Simulation summary

## La₂Ni₃ZnGe₄ in P4̄m2
r2SCAN results
mean Bader charge (La): 1.53 e
mean Bader charge (Ni): -0.43 e
mean Bader charge (Zn): 0.08 e
mean Bader charge (Ge): -0.46 e

## PrGa2Al2 in I4/mmm
r2SCAN results
mean Bader charge (Pr): 1.38 e
mean Bader charge (Ga): -1.78 e
mean Bader charge (Al): 1.09 e

## La4SiAs2S in P2/m
r²SCAN+rVV10 results
mean Bader charge (La): 1.63 e
mean Bader charge (Si): -1.74 e
mean Bader charge (As): -1.67 e
mean Bader charge (S): -1.43 e

## Sc₂Zr₅In in Amm2
r2SCAN results
mean Bader charge (Sc): 1.19 e
mean Bader charge (Zr): -0.17 e
mean Bader charge (In): -1.52 e

## Ag₂TiTe₃ in C2/m
r²SCAN+rVV10 results
mean Bader charge (Ag): 0.07 e
mean Bader charge (Ti): 1.50 e
mean Bader charge (Te): -0.55 e

## Y₂Sn in Pnma
r2SCAN results
mean Bader charge (Y): 1.14 e
mean Bader charge (Sn): -2.29 e

## TiP₄O₁₂ in C2/c
r2SCAN results
mean Bader charge (Ti): 2.48 e
mean Bader charge (P): 3.87 e
mean Bader charge (O): -1.50 e

## RbTlZn2Cl8 in P-1
r²SCAN+rVV10 results
mean Bader charge (Rb): 0.88 e
mean Bader charge (Tl): 1.38 e
mean Bader charge (Zn): 1.18 e
mean Bader charge (Cl): -0.58 e

## CaCo₂F₆ in P3̄1m
r²SCAN+U results
mean Bader charge (Ca): 1.71 e
mean Bader charge (Co): 1.54 e
mean Bader charge (F): -0.80 e

## LaNi₂GaSi in P4/nmm
r2SCAN results
mean Bader charge (La): 1.53 e
mean Bader charge (Ni): -0.61 e
mean Bader charge (Ga): -0.10 e
mean Bader charge (Si): -0.20 e

## SrCu₃In₃ in Pmmn
r2SCAN results
mean Bader charge (Sr): 1.37 e
mean Bader charge (Cu): -0.46 e
mean Bader charge (In): 0.01 e

## La₃Zn₄Sn₂ in C2/m
r2SCAN results
mean Bader charge (La): 1.45 e
mean Bader charge (Zn): -0.50 e
mean Bader charge (Sn): -1.18 e

## LiMnIO₆ in P312
r2SCAN results
mean Bader charge (Li): 0.93 e
mean Bader charge (Mn): 1.99 e
mean Bader charge (I): 3.60 e
mean Bader charge (O): -1.09 e

## MgRh₃Ir₂ in C2/m
r2SCAN results
mean Bader charge (Mg): 1.60 e
mean Bader charge (Rh): -0.34 e
mean Bader charge (Ir): -0.30 e

## UAl₃C₃ in P6₃/mmc
r2SCAN results
mean Bader charge (U): 1.53 e
mean Bader charge (Al): 2.34 e
mean Bader charge (C): -2.85 e

## Sc₃Mg₂Zr₃ in Immm
r2SCAN results
mean Bader charge (Sc): 1.05 e
mean Bader charge (Mg): 0.38 e
mean Bader charge (Zr): -1.31 e